First-principles data

We ran r2SCAN meta-GGA on In₃AsSb₂ in Cm, #8 and found that its density of states within about 0.2 eV of the Fermi energy is 0.380 states/eV per atom. When AuZnSb in P6₃mc, #186 is calculated with rMS-RPBEl, the density of states within about 0.2 eV of the Fermi energy is 0.377 states/eV per atom. We ran WC on BiPtSe in Pmn2₁, #31 (under +1.5% shear between [001] and [100]) and found that its density of states within about 0.2 eV of the Fermi energy is 0.530 states/eV per atom. When Co3CuN in Pm-3m is calculated with rSCAN, the density of states within about 0.2 eV of the Fermi energy is 0.419 states/eV per atom, the spin polarization near the Fermi level is -57.18 % and the maximum spin magnetic moment on a single atom is 1.657 μB. We ran DFT (PBEsol) on MgScPt4Ga2 in Amm2 and found that its density of states within about 0.2 eV of the Fermi energy is 0.319 states/eV per atom. When InGe₂Te₃ in Immm, #71 ((001) plane strained biaxially by +1.5%) is calculated with DFT-LDA, the density of states within about 0.2 eV of the Fermi energy is 0.386 states/eV per atom. When ZnMo in I4/mmm, #139 ((100) plane strained biaxially by -2%) is calculated with r²SCAN+rVV10, the density of states within about 0.2 eV of the Fermi energy is 0.338 states/eV per atom, the elastic strain energy is 13.40 meV per atom and the direction-averaged in-plane stress σ_ip (positive for tension) is -7.564 GPa. When Y4Ag3Zn in P4/mmm is calculated with HSE06 hybrid DFT, the density of states within about 0.2 eV of the Fermi energy is 0.507 states/eV per atom.